First-principles data

ruthenium diselenide in #12, 2D sheet, 1 layer by rev-vdW-DF2 -> electron affinity χ 4.5 eV
LaPt2PdSi2 (11-20) in #164, 10.5 Å film by HSEsol -> computed band gap 0.0 eV
PbFCl-type cerium oxychloride (100), 4.0 Å film by DFT-r2SCAN -> VBM depth below vacuum 3.8 eV
Sr2CaPbS4 in P2/m, neutral S vacancy (next to 1 Ca, 2 Pb and 3 Sr), 32-atom cell, from the pure elements by PET-MAD-S 1.6 (machine-learned potential) -> ΔEf 4.4 eV